Relaxed structures from a DFT study of these cases:
- C on O's site with added H near the interface of amorphous Al2O3 on bixbyite In2O3(001)
- C on O's site near the interface of amorphous Al2O3 on bixbyite In2O3(001)

They can include metastable forms and reference structures, such as a clean host or a free molecule. Learned potentials proposed many of the starting structures, and made any amorphous part.

A periodic cell (Al44CHIn48O137, charge +1), relaxed in r2SCAN:
231
Lattice="10.1571 0 0 0 10.1571 0 0 0 26.5713" pbc="T T T"
O 6.53 4.046 0.117
O 1.988 4.539 0.26
O 3.902 9.473 0.348
In 2.695 7.775 0.942
In 7.898 2.705 1.113
In 0.11 4.973 1.068
In 7.617 7.763 1.135
In 0.229 9.838 1.057
In 5.305 0.583 1.247
In 2.721 2.808 1.222
In 5.359 5.439 1.244
O 9.332 1.254 2.086
O 1.21 6.455 2.137
O 6.329 9.11 2.123
O 4.216 4.047 2.221
O 4.019 6.8 2.323
O 1.734 9.18 2.4
O 3.674 1.357 2.53
O 8.754 4.155 2.474
O 6.8 6.353 2.517
O 9.086 8.673 2.459
O 6.519 1.76 2.619
O 1.384 3.657 2.668
In 7.844 0.142 3.305
In 2.663 5.271 3.3
In 0.493 7.786 3.636
In 5.525 7.778 3.646
In 4.929 2.699 3.746
In 9.981 2.705 3.664
In 2.664 0.183 3.968
In 7.801 5.252 4.046
O 4.006 8.748 4.72
O 1.349 1.734 4.802
O 6.443 3.715 4.815
O 9.112 6.844 4.796
O 6.803 9.218 4.834
O 8.741 1.302 4.857
O 3.664 4.181 4.893
O 1.737 6.385 4.881
O 6.323 6.471 5.233
O 1.247 9.144 5.195
O 4.098 1.372 5.256
O 9.213 4.07 5.256
In 0.154 0.535 6.2
In 7.772 2.736 6.202
In 2.677 2.756 6.182
In 5.219 4.935 6.223
In 0.156 5.64 6.213
In 2.67 7.817 6.193
In 7.768 7.815 6.188
In 5.238 9.993 6.151
O 6.319 1.397 7.156
O 1.266 4.11 7.189
O 4.09 6.47 7.201
O 9.192 9.163 7.179
O 1.709 1.357 7.526
O 3.668 9.245 7.468
O 9.094 1.777 7.62
O 6.79 4.162 7.552
O 8.736 6.407 7.562
O 6.428 8.776 7.592
O 4.007 3.697 7.663
O 1.335 6.885 7.667
In 7.731 0.213 8.353
In 2.674 5.289 8.423
In 5.555 2.731 8.734
In 0.45 2.802 8.713
In 4.9 7.806 8.704
In 9.932 7.841 8.769
In 2.743 0.262 8.974
In 7.76 5.295 9.077
O 1.423 8.918 9.712
O 6.78 1.316 9.928
O 3.976 1.771 9.921
O 9.063 3.739 9.878
O 6.414 6.824 9.854
O 8.645 9.255 9.922
O 1.675 4.251 9.989
O 3.702 6.339 9.991
O 4.184 9.149 10.19
O 1.103 1.526 10.268
O 6.322 4.077 10.279
O 9.199 6.53 10.37
C 1.549 9.182 11.206
In 9.918 0.106 11.299
In 5.17 0.519 11.255
In 2.591 2.722 11.29
In 7.695 2.792 11.286
In 0.095 4.93 11.315
In 5.259 5.539 11.327
In 7.639 7.827 11.293
H 2.24 10.016 11.329
In 2.909 7.651 11.402
O 4.074 3.993 12.201
O 6.149 9.124 12.297
O 8.968 1.487 12.475
O 1.174 6.385 12.532
O 6.294 1.825 12.594
O 6.766 6.378 12.648
O 1.286 3.637 12.736
O 8.69 4.181 12.65
O 8.887 8.862 12.693
O 3.482 1.241 12.809
O 4.052 6.703 12.818
In 7.469 0.166 13.526
In 2.652 5.185 13.507
In 0.163 7.744 13.703
In 4.852 2.698 13.842
In 9.924 2.794 13.935
In 5.468 7.708 14.016
In 7.796 5.301 14.191
In 2.548 0.233 14.388
O 3.682 4.038 14.871
O 8.85 6.958 14.918
O 0.881 9.242 14.909
O 6.891 8.94 14.986
O 4.085 9.055 14.981
O 1.037 1.601 15.144
O 6.671 3.557 15.109
O 8.621 1.148 15.219
O 5.787 1.198 15.179
O 6.023 6.096 15.331
O 9.283 4.167 15.376
O 2.326 6.26 15.417
Al 7.202 2.008 15.819
Al 10.077 0.265 16.015
Al 7.997 8.085 15.989
Al 4.777 0.087 16.104
O 3.326 1.136 16.286
Al 6.066 4.702 16.348
Al 3.108 4.813 16.371
O 1.565 3.883 16.514
Al 1.898 2.104 16.776
Al 10.143 4.693 16.794
Al 1.779 6.982 16.929
O 9.223 9.041 16.863
O 4.662 4.021 17.167
O 0.118 6.419 17.248
O 7.508 4.824 17.449
O 7.129 7.579 17.413
O 0.629 1.041 17.532
O 7.254 2.038 17.572
O 5.581 9.847 17.592
O 2.904 5.921 17.822
O 1.522 8.423 17.942
Al 9.886 8.132 18.337
O 9.755 3.871 18.395
O 2.463 2.747 18.511
Al 8.001 3.384 18.497
Al 7.636 6.278 18.451
Al 4.185 3.162 18.63
Al 5.882 8.252 18.605
Al 6.497 0.777 18.737
O 4.165 7.953 18.979
Al 0.777 0.696 19.28
Al 2.616 8.675 19.335
O 5.003 1.748 19.394
Al 1.12 3.57 19.418
O 6.221 6.541 19.411
Al 3.456 6.191 19.515
O 8.942 6.945 19.471
O 6.833 9.38 19.618
O 9.771 9.51 19.585
O 4.319 4.51 19.74
O 2.469 0.22 19.752
O 6.917 3.873 19.76
O 7.736 1.438 20.009
O 0.34 2.158 20.213
O 2.124 7.289 20.297
O 1.905 4.822 20.362
Al 5.98 5.279 20.642
Al 8.265 9.814 20.663
Al 3.961 0.971 20.797
Al 6.534 2.535 20.961
O 4.337 6.271 21.241
Al 8.607 6.773 21.28
O 3.138 2.434 21.55
Al 3.732 4.186 21.494
Al 9.332 2.254 21.621
O 7.356 5.655 21.747
Al 1.685 6.152 21.671
O 5.581 1.194 21.75
O 5.493 3.92 21.848
O 7.929 8.359 21.807
O 3.76 9.488 21.785
O 9.199 0.514 22.016
O 10.082 6.104 22.029
O 7.814 2.925 22.126
Al 4.024 7.721 22.23
O 0.202 3.388 22.542
O 2.576 4.65 22.784
Al 1.873 2.835 22.865
O 2.427 7.343 22.868
O 1.506 0.961 22.953
Al 6.974 4.209 23.12
Al 2.953 10.151 23.214
Al 0.026 0.057 23.413
Al 9.976 4.949 23.434
Al 6.982 8.283 23.359
Al 5.76 1.168 23.501
O 5.256 7.74 23.508
O 0.136 8.555 23.954
O 6.935 10.01 23.992
O 4.131 0.919 24.128
O 6.204 2.713 24.182
O 8.457 4.647 24.197
O 6.152 5.386 24.174
O 7.984 7.352 24.441
O 1.708 3.121 24.636
O 0.884 5.866 24.571
Al 1.781 7.698 24.551
O 2.519 9.347 24.665
O 9.518 1.052 24.783
Al 4.867 6.36 24.901
Al 2.375 4.863 25.136
O 4.157 4.59 25.349
Al 7.511 5.776 25.287
Al 7.953 0.354 25.385
O 3.169 6.811 25.438
Al 9.476 7.76 25.401
Al 0.495 2.241 25.587
Al 5.311 3.268 25.591
Al 3.252 0.474 25.759
O 6.054 6.745 26.292
O 0.905 8.066 26.322
O 8.639 9.145 26.305
O 4.25 2.011 26.434
O 1.617 1.161 26.539
O 6.97 1.18 26.522
O 9.622 3.227 26.562
O 8.818 6.338 26.554

A periodic cell (Al44CHIn48O137, charge +1), relaxed in r2SCAN:
231
Lattice="10.1571 0 0 0 10.1571 0 0 0 26.5713" pbc="T T T"
O 6.525 4.042 0.102
O 1.962 4.528 0.218
O 3.881 9.454 0.336
In 2.676 7.749 0.912
In 0.093 4.97 1.02
In 0.218 9.816 1.044
In 7.886 2.696 1.097
In 7.596 7.746 1.129
In 5.29 0.561 1.232
In 2.71 2.801 1.188
In 5.333 5.428 1.217
O 9.322 1.234 2.072
O 1.206 6.432 2.111
O 6.308 9.092 2.132
O 4.21 4.029 2.205
O 4.008 6.796 2.327
O 1.731 9.159 2.404
O 3.671 1.338 2.528
O 8.762 4.136 2.456
O 6.783 6.328 2.509
O 9.078 8.652 2.458
O 6.516 1.736 2.608
O 1.39 3.633 2.65
In 7.837 0.121 3.293
In 2.663 5.243 3.275
In 9.993 2.672 3.634
In 0.503 7.761 3.615
In 4.931 2.671 3.723
In 5.519 7.752 3.652
In 2.68 0.153 3.962
In 7.81 5.223 4.018
O 8.758 1.269 4.846
O 1.366 1.704 4.789
O 6.464 3.669 4.799
O 9.131 6.808 4.773
O 4.029 8.73 4.798
O 6.807 9.195 4.838
O 3.676 4.135 4.873
O 1.757 6.361 4.851
O 9.227 4.031 5.233
O 6.344 6.439 5.225
O 1.278 9.11 5.209
O 4.124 1.329 5.268
In 0.173 0.508 6.18
In 2.708 2.713 6.173
In 7.805 2.699 6.195
In 5.249 4.872 6.182
In 0.182 5.585 6.17
In 2.679 7.785 6.199
In 7.795 7.788 6.157
In 5.271 9.979 6.191
O 4.115 6.411 7.129
O 6.372 1.365 7.175
O 1.298 4.06 7.167
O 9.199 9.139 7.156
O 1.752 1.292 7.509
O 6.829 4.138 7.538
O 8.756 6.371 7.53
O 9.146 1.743 7.62
O 1.364 6.802 7.601
O 6.471 8.75 7.604
O 4.044 3.676 7.654
O 3.753 9.173 7.674
In 7.796 0.184 8.383
In 2.704 5.257 8.4
In 4.972 7.66 8.605
In 5.608 2.735 8.74
In 0.523 2.757 8.693
In 9.97 7.792 8.697
In 2.682 0.212 9.047
In 7.8 5.266 9.071
O 1.365 8.789 9.698
O 9.139 3.686 9.845
O 6.454 6.864 9.849
O 6.867 1.34 9.919
O 4.095 1.708 9.893
O 3.648 6.522 9.919
O 1.766 4.184 9.972
O 8.757 9.235 9.954
O 1.299 1.463 10.239
O 6.376 4.117 10.292
O 9.247 6.454 10.318
O 3.715 9.435 10.918
In 0.133 10.139 11.165
In 5.364 0.646 11.335
In 2.729 2.696 11.311
In 7.797 2.78 11.288
In 0.146 4.824 11.3
In 5.262 5.665 11.292
In 2.425 7.682 11.289
In 7.854 7.787 11.31
H 3.236 9.985 11.576
O 6.453 9.189 12.146
O 4.171 4.046 12.162
O 9.163 1.412 12.335
O 1.186 6.275 12.414
O 6.835 6.424 12.612
O 6.462 1.877 12.668
O 1.379 3.563 12.741
O 8.759 4.143 12.658
O 3.995 6.866 12.659
C 1.372 9.195 12.67
O 3.624 1.306 12.819
O 9.413 8.793 12.78
In 7.774 0.145 13.446
In 2.749 5.215 13.392
In 4.907 2.74 13.876
In 9.996 2.732 13.947
In 5.478 7.757 13.925
In 0.539 7.538 14.067
In 7.859 5.312 14.183
In 2.441 0.078 14.327
O 3.825 4.273 14.848
O 6.986 8.951 14.825
O 8.893 6.971 14.937
O 4.135 9.081 14.957
O 6.704 3.583 15.087
O 8.652 1.126 15.214
O 5.774 1.261 15.187
O 1.002 1.447 15.181
O 6.065 6.145 15.238
O 2.07 6.323 15.269
O 9.359 4.187 15.353
O 1.123 8.896 15.636
Al 7.224 2.008 15.794
Al 7.96 8.09 15.961
Al 4.731 0.175 16.063
Al 10.115 0.169 16.178
O 3.296 1.181 16.264
Al 5.993 4.738 16.259
Al 3.066 4.955 16.329
O 1.611 3.909 16.475
Al 1.877 2.105 16.794
Al 0.047 4.784 16.773
Al 1.712 7.348 16.786
O 9.073 9.063 16.967
O 4.613 4.086 17.156
O 0.153 6.505 17.269
O 6.987 7.61 17.342
O 7.442 4.878 17.378
O 5.602 9.958 17.52
O 0.591 1.078 17.605
O 7.285 2.083 17.553
O 3.017 6.238 17.615
O 1.397 8.508 18.154
Al 7.978 3.483 18.43
O 9.744 3.929 18.353
Al 7.439 6.306 18.401
Al 9.797 8.109 18.398
O 2.411 2.77 18.516
Al 5.822 8.404 18.498
Al 4.126 3.212 18.603
Al 6.493 0.847 18.714
O 4.14 8.204 18.98
Al 0.697 0.668 19.335
Al 3.757 6.4 19.349
O 5.931 6.501 19.253
O 4.972 1.81 19.388
Al 1.048 3.545 19.435
O 8.747 6.941 19.444
Al 2.546 8.715 19.456
O 6.785 9.412 19.581
O 6.875 3.922 19.71
O 4.192 4.577 19.704
O 9.677 9.498 19.666
O 2.391 0.266 19.844
O 7.669 1.45 20.029
O 0.24 2.155 20.219
O 2.232 7.187 20.259
O 1.78 4.678 20.52
Al 5.901 5.295 20.634
Al 8.172 9.848 20.685
Al 3.917 0.994 20.794
Al 6.464 2.565 20.92
O 4.405 6.336 21.231
Al 8.535 6.797 21.27
Al 3.609 4.197 21.441
Al 9.264 2.273 21.637
O 3.09 2.43 21.564
Al 1.648 6.142 21.614
O 5.536 1.202 21.738
O 7.277 5.69 21.706
O 5.409 3.926 21.791
O 7.843 8.376 21.807
O 3.721 9.481 21.783
O 10.029 6.136 21.995
O 9.11 0.539 22.053
O 7.746 2.974 22.089
Al 3.994 7.722 22.234
O 0.149 3.38 22.586
O 2.377 7.334 22.834
O 1.455 0.948 22.943
Al 1.833 2.828 22.866
O 2.59 4.644 22.868
Al 6.901 4.225 23.092
Al 2.907 10.149 23.203
Al 10.134 0.056 23.406
Al 9.922 4.971 23.405
Al 6.919 8.295 23.368
Al 5.714 1.176 23.485
O 5.197 7.763 23.546
O 0.094 8.55 23.945
O 6.886 10.02 23.997
O 4.091 0.91 24.122
O 6.152 2.726 24.159
O 8.399 4.669 24.16
O 6.097 5.401 24.153
O 7.938 7.361 24.435
Al 1.739 7.685 24.52
O 1.709 3.074 24.642
O 0.837 5.861 24.555
O 2.479 9.335 24.653
O 9.489 1.033 24.797
Al 4.827 6.375 24.898
Al 2.36 4.835 25.071
Al 7.467 5.779 25.266
Al 7.919 0.343 25.382
O 4.148 4.599 25.407
O 3.126 6.808 25.417
Al 9.438 7.755 25.388
Al 0.476 2.22 25.581
Al 5.291 3.263 25.591
Al 3.227 0.454 25.744
O 6.025 6.748 26.287
O 0.866 8.062 26.32
O 8.6 9.133 26.307
O 4.236 1.993 26.429
O 1.597 1.141 26.544
O 6.941 1.179 26.516
O 9.6 3.216 26.541
O 8.786 6.328 26.536

A periodic cell (Al44CHIn48O137, charge +1), relaxed in r2SCAN:
231
Lattice="10.1571 0 0 0 10.1571 0 0 0 26.5713" pbc="T T T"
O 6.51 4.073 0.09
O 1.967 4.537 0.259
O 3.89 9.492 0.331
In 2.686 7.79 0.929
In 0.217 9.847 1.04
In 7.885 2.723 1.092
In 0.091 4.991 1.056
In 7.603 7.778 1.126
In 5.299 0.597 1.228
In 2.711 2.81 1.216
In 5.35 5.458 1.242
O 9.325 1.266 2.065
O 1.209 6.463 2.116
O 6.319 9.125 2.119
O 4.213 4.055 2.207
O 4.015 6.818 2.321
O 9.082 8.683 2.448
O 1.731 9.195 2.385
O 3.678 1.366 2.522
O 8.751 4.16 2.458
O 6.799 6.362 2.507
O 6.519 1.771 2.603
O 1.386 3.663 2.666
In 7.841 0.15 3.292
In 2.668 5.275 3.284
In 9.989 2.7 3.646
In 0.499 7.793 3.617
In 5.532 7.787 3.644
In 4.936 2.707 3.734
In 2.68 0.184 3.955
In 7.811 5.256 4.031
O 4.025 8.763 4.725
O 8.759 1.297 4.84
O 1.369 1.735 4.792
O 6.459 3.714 4.803
O 1.756 6.393 4.849
O 9.126 6.843 4.776
O 6.814 9.222 4.834
O 3.68 4.179 4.885
O 9.226 4.063 5.235
O 6.342 6.474 5.218
O 1.269 9.141 5.18
O 4.124 1.371 5.251
In 0.182 0.53 6.178
In 2.709 2.742 6.179
In 7.794 2.725 6.185
In 5.242 4.935 6.204
In 0.181 5.624 6.175
In 2.699 7.82 6.173
In 7.782 7.812 6.178
In 5.259 10.002 6.17
O 6.362 1.396 7.16
O 1.296 4.093 7.161
O 4.137 6.483 7.174
O 9.215 9.158 7.155
O 1.747 1.326 7.526
O 6.825 4.166 7.533
O 8.764 6.403 7.534
O 3.689 9.239 7.498
O 9.135 1.765 7.598
O 1.366 6.852 7.593
O 6.457 8.788 7.608
O 4.038 3.706 7.663
In 7.805 0.193 8.358
In 2.709 5.319 8.376
In 0.498 2.774 8.675
In 5.609 2.757 8.722
In 4.915 7.819 8.713
In 9.994 7.83 8.717
In 2.712 0.199 9.032
In 7.794 5.291 9.058
O 9.131 3.707 9.849
O 6.461 6.858 9.835
O 1.385 8.808 9.763
O 6.872 1.348 9.884
O 4.067 1.765 9.925
O 1.706 4.258 9.928
O 3.66 6.426 9.962
O 8.765 9.271 9.957
O 1.285 1.483 10.243
O 4.173 9.19 10.245
O 6.385 4.096 10.292
O 9.24 6.48 10.303
In 2.683 2.819 11.149
In 5.359 0.521 11.162
In 0.178 10.098 11.238
In 7.807 2.757 11.272
In 0.139 4.919 11.281
In 5.279 5.632 11.255
In 7.819 7.797 11.28
In 2.732 7.882 11.282
O 4.158 3.972 12.157
O 6.383 9.145 12.201
O 9.166 1.395 12.369
O 1.228 6.44 12.389
O 6.434 1.815 12.619
O 8.781 4.144 12.636
O 6.843 6.381 12.603
C 1.836 9.48 12.572
O 1.395 3.611 12.69
O 4.07 6.816 12.674
O 9.284 8.737 12.699
O 3.833 0.982 12.921
In 7.753 0.106 13.421
H 4.37 0.323 13.407
In 2.74 5.261 13.362
In 4.969 2.784 13.837
In 10.019 2.732 13.901
In 5.529 7.714 13.931
In 0.347 7.522 13.969
In 7.821 5.264 14.162
In 2.372 10.084 14.567
O 3.721 4.175 14.8
O 6.971 8.96 14.87
O 8.803 6.929 14.956
O 4.179 9.034 14.991
O 6.684 3.554 15.098
O 8.594 1.082 15.232
O 5.692 1.262 15.226
O 0.948 1.421 15.195
O 6.015 6.082 15.232
O 2.043 6.286 15.244
O 9.318 4.137 15.32
O 0.935 8.826 15.537
Al 7.178 1.968 15.802
Al 7.925 8.073 16.002
Al 4.736 0.113 16.129
Al 9.987 0.191 16.187
O 3.221 1.036 16.327
Al 6.005 4.722 16.3
Al 3.009 4.873 16.293
O 1.547 3.842 16.441
Al 10.143 4.723 16.749
Al 1.833 2.062 16.798
Al 1.615 7.222 16.758
O 9.028 9.054 17.017
O 4.585 4.05 17.114
O 0.053 6.448 17.231
O 7.446 4.84 17.407
O 6.971 7.542 17.36
O 0.545 1.055 17.612
O 7.245 2.037 17.559
O 2.818 6.078 17.64
O 5.56 9.865 17.593
O 1.411 8.462 18.062
O 9.722 3.884 18.34
Al 7.962 3.419 18.45
Al 7.555 6.288 18.423
Al 9.813 8.134 18.428
O 2.41 2.758 18.487
Al 4.135 3.181 18.583
Al 5.813 8.263 18.607
Al 6.473 0.786 18.736
O 4.095 7.972 18.974
Al 0.714 0.691 19.349
O 4.965 1.78 19.373
Al 1.06 3.576 19.387
Al 3.32 6.196 19.418
O 6.172 6.573 19.418
Al 2.564 8.702 19.382
O 8.857 6.939 19.471
O 6.779 9.381 19.623
O 6.885 3.899 19.728
O 4.252 4.55 19.667
O 9.709 9.515 19.672
O 2.421 0.255 19.785
O 7.681 1.438 20.022
O 0.281 2.19 20.223
O 1.846 4.875 20.264
O 2.078 7.308 20.321
Al 5.918 5.307 20.621
Al 8.191 9.831 20.694
Al 3.918 1.003 20.786
Al 6.481 2.562 20.932
O 4.269 6.254 21.226
Al 8.544 6.779 21.284
Al 3.682 4.234 21.442
O 3.09 2.474 21.517
Al 9.271 2.274 21.627
O 5.531 1.217 21.735
O 7.29 5.666 21.745
Al 1.641 6.159 21.667
O 5.433 3.935 21.801
O 7.872 8.367 21.818
O 3.727 9.49 21.772
O 9.136 0.541 22.042
O 10.031 6.111 22.021
O 7.755 2.956 22.105
Al 3.978 7.715 22.206
O 0.148 3.393 22.552
O 2.489 4.677 22.707
Al 1.831 2.853 22.834
O 1.477 0.969 22.929
O 2.388 7.354 22.874
Al 6.928 4.239 23.096
Al 2.92 10.15 23.202
Al 10.155 0.072 23.407
Al 9.937 4.96 23.43
Al 6.929 8.294 23.366
Al 5.723 1.188 23.484
O 5.205 7.746 23.498
O 0.1 8.567 23.947
O 6.893 10.026 23.988
O 4.096 0.928 24.111
O 6.162 2.735 24.157
O 8.414 4.664 24.185
O 6.111 5.4 24.168
O 7.941 7.364 24.442
O 1.692 3.139 24.612
O 0.85 5.872 24.571
Al 1.747 7.716 24.551
O 2.479 9.367 24.663
O 9.5 1.063 24.784
Al 4.826 6.378 24.89
Al 2.333 4.875 25.143
O 4.113 4.606 25.31
Al 7.471 5.781 25.284
Al 7.928 0.368 25.371
O 3.133 6.831 25.449
Al 9.439 7.773 25.39
Al 0.481 2.259 25.573
Al 5.279 3.297 25.567
Al 3.233 0.492 25.744
O 6.017 6.761 26.284
O 0.871 8.081 26.317
O 8.608 9.159 26.295
O 4.235 2.031 26.419
O 1.603 1.182 26.529
O 6.952 1.203 26.507
O 9.605 3.25 26.541
O 8.789 6.348 26.546

A periodic cell (Al44CHIn48O137, charge +2, net moment 1 μB), relaxed in r2SCAN:
231
Lattice="10.1571 0 0 0 10.1571 0 0 0 26.5713" pbc="T T T"
O 6.499 4.034 0.126
O 1.975 4.537 0.273
O 3.877 9.472 0.35
In 2.683 7.767 0.933
In 7.881 2.697 1.097
In 0.086 4.97 1.056
In 7.594 7.757 1.129
In 0.217 9.833 1.051
In 5.295 0.572 1.232
In 2.703 2.792 1.219
In 5.338 5.435 1.242
O 9.315 1.241 2.086
O 1.199 6.437 2.133
O 6.297 9.094 2.133
O 4.197 4.041 2.226
O 3.998 6.803 2.348
O 1.718 9.166 2.419
O 3.658 1.333 2.545
O 8.742 4.136 2.468
O 6.779 6.345 2.519
O 9.068 8.663 2.463
O 6.502 1.743 2.614
O 1.374 3.627 2.677
In 7.819 0.125 3.294
In 2.645 5.245 3.294
In 0.478 7.763 3.621
In 4.906 2.665 3.732
In 9.965 2.674 3.651
In 5.496 7.763 3.659
In 2.647 0.157 3.977
In 7.779 5.221 4.023
O 1.326 1.697 4.82
O 6.43 3.667 4.806
O 9.102 6.807 4.773
O 3.994 8.725 4.839
O 6.769 9.206 4.836
O 8.72 1.27 4.861
O 3.637 4.118 4.895
O 1.721 6.355 4.878
O 9.186 4.028 5.247
O 6.306 6.435 5.231
O 1.24 9.111 5.224
O 4.078 1.325 5.285
In 7.761 7.79 6.137
In 0.122 0.503 6.195
In 2.661 2.697 6.193
In 7.759 2.697 6.202
In 5.21 4.86 6.181
In 0.137 5.583 6.174
In 2.623 7.788 6.218
In 5.218 9.975 6.195
O 4.057 6.395 7.112
O 6.302 1.367 7.186
O 1.24 4.049 7.182
O 9.152 9.133 7.159
O 8.698 6.354 7.521
O 1.689 1.28 7.561
O 9.079 1.735 7.638
O 6.762 4.118 7.552
O 1.316 6.816 7.646
O 6.412 8.743 7.57
O 3.99 3.651 7.679
O 3.672 9.167 7.788
In 7.702 0.193 8.37
In 2.652 5.23 8.377
In 4.952 7.63 8.56
In 0.455 2.748 8.714
In 9.882 7.769 8.698
In 5.539 2.706 8.77
In 2.576 0.222 9.137
In 7.742 5.244 9.065
O 6.393 6.842 9.845
O 9.083 3.685 9.857
O 3.65 6.472 9.877
O 1.242 8.754 9.866
O 8.617 9.196 9.882
O 6.749 1.302 9.965
O 3.989 1.691 9.963
O 1.705 4.201 9.985
O 1.163 1.447 10.307
O 6.318 4.093 10.303
O 9.154 6.45 10.312
In 10.083 10.061 11.132
In 2.478 7.563 11.207
In 7.744 2.754 11.277
In 0.077 4.885 11.295
In 5.229 5.642 11.309
In 7.72 7.797 11.302
O 3.355 9.554 11.285
In 2.667 2.778 11.355
In 5.176 0.685 11.473
H 1.782 0.416 12.072
O 4.106 4.119 12.216
O 6.262 9.192 12.174
O 9.148 1.396 12.343
C 2.337 9.637 12.26
O 1.126 6.452 12.369
O 8.699 4.154 12.639
O 6.756 6.426 12.633
O 9.203 8.774 12.599
O 6.441 1.889 12.708
O 1.32 3.722 12.742
O 3.953 6.882 12.655
O 3.627 1.523 12.953
In 7.699 0.141 13.428
In 2.667 5.327 13.483
In 9.961 2.784 13.915
In 4.938 2.852 13.935
In 0.349 7.658 13.959
In 5.44 7.766 13.957
In 7.817 5.331 14.171
In 2.575 0.16 14.41
O 3.795 4.354 14.889
O 8.82 6.99 14.924
O 6.957 8.988 14.852
O 1.055 1.62 15.129
O 6.698 3.609 15.12
O 1.897 6.562 15.13
O 4.149 9.043 15.069
O 0.871 9.27 15.099
O 8.639 1.188 15.174
O 5.752 1.281 15.247
O 9.313 4.202 15.33
O 6.047 6.154 15.282
Al 7.213 2.023 15.809
Al 7.957 8.129 15.972
Al 4.775 0.144 16.143
Al 10.055 0.291 16.058
O 3.304 1.151 16.304
Al 6.073 4.775 16.332
O 1.587 3.922 16.444
Al 3.174 4.7 16.478
Al 1.872 2.11 16.753
Al 10.152 4.742 16.755
Al 1.721 7.085 16.812
O 9.143 9.088 16.907
O 4.714 3.977 17.175
O 0.108 6.453 17.255
O 7.512 4.87 17.429
O 7.065 7.597 17.372
O 0.601 1.093 17.547
O 7.31 2.048 17.566
O 2.938 6.031 17.628
O 5.601 9.882 17.605
O 1.5 8.468 17.92
O 9.769 3.896 18.344
Al 9.875 8.162 18.344
Al 7.625 6.329 18.427
O 2.473 2.808 18.457
Al 8.01 3.432 18.464
Al 4.211 3.14 18.647
Al 5.866 8.279 18.599
Al 6.541 0.789 18.739
O 4.146 7.968 18.949
Al 0.767 0.717 19.289
Al 2.604 8.709 19.304
O 5.026 1.751 19.405
Al 1.11 3.592 19.387
O 6.215 6.566 19.396
Al 3.414 6.216 19.452
O 8.922 6.979 19.46
O 6.845 9.382 19.616
O 9.777 9.529 19.602
O 2.47 0.255 19.733
O 6.917 3.88 19.736
O 4.306 4.543 19.687
O 7.743 1.438 20.033
O 0.337 2.192 20.198
O 1.9 4.886 20.261
O 2.103 7.321 20.255
Al 5.976 5.299 20.616
Al 8.265 9.821 20.674
Al 3.962 0.982 20.8
Al 6.525 2.545 20.95
O 4.307 6.28 21.209
Al 8.595 6.787 21.27
O 3.129 2.465 21.513
Al 3.728 4.223 21.46
Al 9.31 2.266 21.602
Al 1.676 6.174 21.632
O 7.342 5.67 21.735
O 5.57 1.21 21.755
O 5.479 3.94 21.816
O 7.925 8.369 21.812
O 3.753 9.499 21.775
O 9.202 0.529 22.018
O 10.076 6.115 22.007
O 7.797 2.943 22.119
Al 4.014 7.728 22.209
O 0.186 3.397 22.524
O 2.533 4.674 22.711
Al 1.861 2.856 22.837
O 2.413 7.359 22.845
O 1.51 0.977 22.949
Al 6.965 4.226 23.106
Al 2.949 10.155 23.209
Al 0.029 0.069 23.408
Al 9.975 4.96 23.414
Al 6.968 8.291 23.354
Al 5.754 1.178 23.501
O 5.241 7.741 23.496
O 0.127 8.564 23.955
O 6.925 10.016 23.988
O 4.125 0.92 24.131
O 6.189 2.727 24.175
O 8.454 4.666 24.182
O 6.142 5.392 24.171
O 7.968 7.367 24.445
Al 1.768 7.702 24.53
O 1.695 3.148 24.617
O 0.875 5.88 24.567
O 2.506 9.35 24.658
O 9.513 1.054 24.782
Al 4.853 6.366 24.891
Al 2.354 4.877 25.154
O 4.136 4.595 25.331
Al 7.506 5.789 25.27
Al 7.947 0.352 25.378
O 3.152 6.815 25.437
Al 9.466 7.768 25.398
Al 0.488 2.252 25.57
Al 5.289 3.272 25.582
Al 3.238 0.473 25.752
O 6.034 6.744 26.294
O 0.891 8.078 26.331
O 8.626 9.146 26.311
O 4.236 2.01 26.438
O 1.606 1.17 26.533
O 6.958 1.17 26.517
O 9.61 3.225 26.556
O 8.804 6.339 26.552
